Relaxed structures from a DFT study of the aqueous cleavage of the Si-F bond of Si(OH)3-F by OH⁻; 1 further explicit water

They can include metastable forms and fragments. Learned potentials proposed many of the starting structures.

The reactants' complex (1 F, 6 H, 5 O and 1 Si atoms, charge -1, singlet), relaxed in B3LYP-D4 in a continuum of water:
13
pbc="F F F"
O 2.866 -0.462 -0.631
Si 1.523 0.251 0.031
O 0.567 1.007 -0.959
O 0.887 -0.964 0.931
F 2.147 1.306 1.129
O -2.004 0.714 -0.939
O -1.827 -1.037 1.117
H 3.372 0.07 -1.262
H -0.993 0.833 -0.983
H -0.098 -0.987 1.045
H -2.249 0.281 -1.77
H -2.177 -0.612 1.914
H -2.013 -0.398 0.377

The products' complex (1 F, 6 H, 5 O and 1 Si atoms, charge -1, singlet), relaxed in B3LYP-D4 in a continuum of water:
13
pbc="F F F"
O 1.211 -0.346 -0.617
Si -0.121 0.473 -1.082
O -0.378 0.233 -2.688
O 0.24 2.074 -0.928
F -1.22 -0.385 2.172
O -1.451 0.047 -0.257
O 1.264 -0.895 2.012
H 1.299 -0.58 0.349
H -0.681 -0.642 -2.972
H -0.466 2.714 -1.098
H -1.382 -0.123 0.756
H 1.406 -1.836 2.194
H 0.278 -0.736 2.16

An intermediate (1 F, 6 H, 5 O and 1 Si atoms, charge -1, singlet), relaxed in B3LYP-D4 in a continuum of water:
13
pbc="F F F"
O 1.348 0.964 0.004
Si 0.52 -0.503 0.104
O -0.627 -0.922 -1.056
O 0.927 -1.566 1.349
F 1.774 -1.251 -0.908
O -2.337 1.99 -0.255
O -0.761 0.212 1.048
H 2.178 0.89 -0.49
H -0.234 -1.381 -1.811
H 1.678 -2.133 1.123
H -2.263 1.754 -1.192
H -0.452 0.61 1.872
H -1.751 1.336 0.211
